DFT results

ErNbO₄ (I-4m2), under biaxial strain of +2% in the (001) plane; PBEsol; strain along the (001) plane normal: -2.370 %
chalcopyrite CuAlSe₂ (I-42d), under biaxial strain of +3% in the (001) plane; PBEsol; strain along the (001) plane normal: -3.823 %
NbWO₄ (I-4m2), under biaxial strain of +2.4% in the (001) plane; r2SCAN; strain along the (001) plane normal: -0.583 %
NbVO₅ (Cm), under biaxial strain of -1.5% in the (001) plane; PBEsol (remark: doubtful); strain along the (001) plane normal: 1.768 %
Sr₂TiTaO₆ (P4/mmm), under biaxial strain of +0.75% in the (001) plane; PBEsol; strain along the (001) plane normal: -0.385 %
NbP (I4₁md), under biaxial strain of +1% in the (001) plane; PBE; strain along the (001) plane normal: -1.110 %
SrCu₂O₂ (I4₁/amd), under biaxial strain of +1% in the (001) plane; PBE; strain along the (001) plane normal: -0.704 %
AgO (P4₂/mmc), under biaxial strain of +0.75% in the (001) plane; PBEsol; strain along the (001) plane normal: -0.774 %
Pb4SnSe5 (I4/mmm), +2% biaxial strain in the (001) plane; PBE; strain along the (001) plane normal: -0.409 %
Fe₂Si₅ (P4/mmm), under biaxial strain of +1.5% in the (001) plane; PBE; strain along the (001) plane normal: -0.575 %
alpha-SnO (P4/nmm), +3.6% biaxial strain in the (001) plane; PBE+D3(BJ) (remark: doubtful); strain along the (001) plane normal: -2.747 %
TiMoN (I-4m2), under biaxial strain of +1.6% in the (001) plane; r2SCAN; strain along the (001) plane normal: -1.573 %